Calculated properties

Calculations on Ac2CoMnO6 (space group Fm-3m) with r²SCAN+U yield a saturation magnetization of 0.57 T.

With r2SCAN meta-GGA, we obtain for Ca2Cu17 intermetallic (space group R-3m, #166) a mean Bader effective charge Q_B of Ca of 1.40 e and a mean Bader effective charge Q_B of Cu of -0.17 e.